DFT results

2-atom copper cluster adsorbed on the α-cristobalite SiO<sub>2</sub>(101) surface bearing 2.4 trimethylsiloxy and 2.4 OH groups per nm², lowest-energy isomer identified, without surface reaction / rev-vdW-DF2 (remark: the same calculation in r2SCAN+rVV10 missed its lab check; an atom lies within the surface; may include a change of the surface itself) / average adatom–adatom binding energy per atom of the cluster, isolated-adatom reference (positive = attractive) 1.21 eV / energy cost of splitting off one atom as an isolated adatom 2.42 eV